Calculated properties

With DFT (PBE), we obtain for orthorhombic sodium lithium nickel germanide NaLiNi6Ge4 in #71 a unit-cell parameter a of 5.140 angstrom, a unit-cell parameter b of 7.534 angstrom and a c-axis length of 8.886 angstrom.